Calculated properties

| Compound | Symmetry | Case | Theory | Remark | Result |
|---|---|---|---|---|---|
| Ag1 Sn1 | P6₃/mmc, hexagonal | - | rMS-RPBEl | - | density of states within about 0.4 eV of the Fermi level 0.357 states/eV per atom |
| Rb2NaMnF6 | - | (100) film, about 12 Å thick, with Br for the outermost F | HSE12 | - | theoretical band gap 0.0 eV |
| CaPdGe | P21/c | (010) surface, 5.7 Å film | HSE | - | density of states within about 0.2 eV of the Fermi level 0.390 states/eV per atom |
| LiCu2AgCl4 | I-4 | - | r²SCAN | - | mean electron effective mass 0.36 m_e |
| Ag5 La1 | P6/mmm, hexagonal | Cu replacing Ag (6-fold site), substitution level 1/30 | GGA-PBEsol | - | density of states within about 0.4 eV of the Fermi level 0.616 states/eV per atom |
| NbW2Mo5 | I4/mmm | - | HSE | - | theoretical band gap 0.0 eV |
| Ag5 Cu2 | C2/m, monoclinic | - | r2SCAN+SOC | - | density of states within about 0.4 eV of the Fermi level 0.280 states/eV per atom |
| Ni3 Rh2 | - | (001) slab, ≈13-Å-thick layer, film plane {110} in the underlying cubic frame, outermost Ni exchanged for Cu | GGA-PBEsol | - | work function 4.8 eV |
| Ga3 Ge1 Sc4 | Pmm2, orthorhombic | - | LDA | - | density of states within about 0.4 eV of the Fermi level 0.740 states/eV per atom |
| Cd1 Pb1 Sn2 Te4 (010) | C2/m, monoclinic | slab thickness = 11.1 Å | HSE | doubtful: it includes the strain energy of another functional's geometry | surface energy 0.2 J/m2 |
| Br1 Cl5 Rb2 Ru1 (100) | I4mm, tetragonal | slab thickness = 14.1 Å | WC | - | density of states within about 0.2 eV of the Fermi level 0.718 states/eV per atom; spin polarisation near the Fermi level -99.99 %; largest spin moment on one atom 1.449 μB |
| Ga4AlN2P3 | - | (11-20) film, about 7 Å thick (on the ordered crystal's own axes), with As for the outermost P | r²SCAN | - | theoretical smallest direct gap 1.467 eV |
| Hf1 Se8 Ta2 Zr1 | Cm, monoclinic | W replacing Ta (site 2 of 2), substitution level 1/4 | SevenNet-l3i5 (machine-learned potential) | doubtful: it includes the strain energy of another functional's geometry | substitution energy 1.5 eV |
| Ag1 Cu5 Zn4 (101) | P4/mmm, tetragonal | slab thickness = 5.7 Å | r²SCAN | - | surface energy 1.5 J/m2 |
| Ir1 O4 Rb4 | C2/m, monoclinic | neutral interstitial O, 36-atom host supercell | r²SCAN | - | net spin moment of the cell 12 μB; largest spin moment on one atom 1.355 μB |
| Ba1 Si1 Te3 | P1̄, triclinic | - | HSE | - | theoretical band gap 1.8 eV |
| tungsten mononitride | Pm3̄m, cubic | neutral W vacancy defect, 48-atom host supercell | r²SCAN | - | mean outward shift of the defect site's first shell of neighbours 0.006 Å; largest shift of a host atom 0.083 Å |
| Co5 Fe1 Mn1 | P2/m, monoclinic | - | SOGGA | doubtful | net magnetic moment 1.1 μB/atom |
| Ti4N2AsSb | P-6m2 | Si substituting for As, 1 in 4 | r²SCAN | - | density of states within about 0.4 eV of the Fermi level 0.523 states/eV per atom |
| Ca2 Ir3 Ru1 Si4 | P4̄m2, tetragonal | - | r2SCAN+SOC | - | density of states within about 0.4 eV of the Fermi level 0.428 states/eV per atom |
| BaSr2Zr2PbO9 | P3m1 | - | r²SCAN | - | volume 15 Å³/atom |
| URhSn | P-62m | neutral Sn vacancy, 27-atom cell | GGA-PBEsol | - | density of states within about 0.4 eV of the Fermi level 2.001 states/eV per atom; spin polarisation near the Fermi level 70.63 %; net spin moment of the cell 18.32 μB; largest spin moment on one atom 1.833 μB |
| Mo1 Rh23 Ti8 | P4/mmm, tetragonal | - | LAK | - | density of states within about 0.4 eV of the Fermi level 0.750 states/eV per atom |
| Al2 Co3 Mo1 | P4/mmm, tetragonal | - | HSE | - | theoretical band gap 0.0 eV |
| Al3 Co1 Ir1 Ni1 (010) | Amm2, orthorhombic | slab thickness = 6.2 Å | HSE | - | theoretical band gap 0.0 eV |
| Ta2NiAl3 | R-3m | - | r²SCAN | - | density of states within about 0.4 eV of the Fermi level 0.513 states/eV per atom |
| Cu2InFeSe4 | I-42m | (100) surface, 11.3 Å film | HSE | - | theoretical band gap 0.0 eV |
| Al1 B1 Cu2 S4 | I4̄, tetragonal | Zn replacing Al, substitution level 1/4 | HSE | doubtful | net spin moment of the cell 0.250 μB; largest spin moment on one atom 0.019 μB |
| lithium titanium pyrophosphate | P2₁, monoclinic | - | r²SCAN | - | theoretical widest gap near the Fermi level 3.261 eV; theoretical gap between filled and empty levels 0.919 eV |
| As2 S1 Sc6 (110) | C2/m, monoclinic | slab thickness = 10.6 Å | r²SCAN | - | surface energy 1.5 J/m2 |
| B3Si | Imma | V substituting for Si (site 1 of 2), 1 in 8 | r2SCAN+rVV10 | - | net spin moment of the cell 1 μB; largest spin moment on one atom 0.784 μB |
| Al5 As3 Ga3 Sb5 | Cm, monoclinic | - | r²SCAN | - | lattice constant a 7.325 Å; lattice constant b 4.230 Å; lattice constant c 27.76 Å |